We ran r2SCAN+SOC on ZrNbGaC in P-6m2 and found that its density of states within about 0.2 eV of the Fermi level is 0.325 states/eV per atom.